SnS-type monolayer of Sn2STe (Sn and S above, Sn and Te below), uniform P reversal, clamped lattice by HSE06 on r²SCAN+rVV10 geometries (remark: not checked against measurements; not at this method's own saddle) -> polarisation switching barrier 186.68 meV per 4-atom cell
monolayer PbGeSSe adopting the SnS structure, with Ge and Se located above Pb and S, uniform P reversal, clamped lattice by r²SCAN+rVV10 (remark: not checked against measurements) -> polarisation switching barrier 86.11 meV per 4-atom cell